First-principles data

Calculations on a cadmium dopant on a silicon site in tetragonal SiO2 in I-42d (1 of 16 replaced) with rMS-RPBEl yield a total spin moment m_s of the cell of 2 μ_B and a maximum local spin moment of 0.320 μ_B. Calculations on a phosphorus dopant on an oxygen site in rhombohedral AcOH in R-3m (1 of 8 replaced) with r2SCAN yield a total spin moment m_s of the cell of 1 μ_B and a maximum local spin moment of 0.498 μ_B. With PBEsol, we obtain for Sc substituting for Zn in ZnO2 in Pa-3 (1 in 16) a total spin moment m_s of the cell of 1 μ_B and a maximum local spin moment of 0.103 μ_B. Calculations on an iodine dopant on a selenium site in monoclinic Ge2S3Se in Cm (16.7% I doping) with LDA (remark: doubtful: the moment doesn't fit the electron count, so bands are partly filled on this k-mesh) yield a total spin moment m_s of the cell of 0.561 μ_B and a maximum local spin moment of 0.106 μ_B.